HISS run on trigonal Ac2S2Te (P-3m1), (11-20) facet, 9.7 Å film finished: calculated bandgap = 3.0 eV